Simulation summary

compound & symmetry & theory & DOS at the Fermi level [per eV per atom] \\
\hline
Mg6Rh5In & Immm & r2SCAN & 0.24 \\